Q: What does r²SCAN give for LaPt3As in P4/nmm?
A: The C11 is 223 GPa, the C12 is 96.3 GPa, the C13 is 121 GPa, the C33 is 266 GPa, the C44 is 61.4 GPa and the C66 is 56.7 GPa.

Task: estimate the r²SCAN result for rhombohedral La2Co in R-3m.
Answer: real part ε_1 of the complex permittivity for 633 nm light 2.9 and imaginary part of the relative permittivity at 633 nm 22

Task: estimate the r²SCAN result for tetragonal Ba3Hf2O5S2 in I4/mmm.
Answer: K/μ 1.56, longitudinal sound velocity v_L 5.12 km/s, shear wave velocity 3.01 km/s, average sound velocity 3.33 km/s, characteristic Debye temperature Θ 376 K and amorphous limit of the lattice thermal conductivity 0.89 W m⁻¹ K⁻¹

Q: What does r2SCAN+rVV10 give for orthorhombic Fr2PtPo2 in Immm?
A: The CBM effective mass is 0.49 m0.

Task: estimate the r²SCAN result for HfNbBi in C2/m.
Answer: product of resistivity and electron mean free path along the least favourable axis 38.8 ×10⁻¹⁶ Ω m²

Task: estimate the r²SCAN result for cubic TiMnIrSi in F-43m.
Answer: bandgap pressure coefficient α_P -5.5 meV/GPa, computed V(dE_g/dV) 1.43 eV, computed dE_g^dir/d ln V 1.75 eV and inverse volume compressibility 258 GPa

Task: estimate the r²SCAN result for tetragonal MgAgGa14 in P4/mmm.
Answer: ω_p 8.22 eV, RMS Fermi velocity 12.1 ×10⁵ m/s, figure of merit ρ_0λ 9.38 ×10⁻¹⁶ Ω m², ħω_p,min 7.56 eV, maximum plasma frequency 8.54 eV and product of resistivity and electron mean free path along the most favourable axis 8.83 ×10⁻¹⁶ Ω m²

Task: estimate the r²SCAN result for L12 VRh3.
Answer: density of states at the Fermi energy 0.52 per eV per atom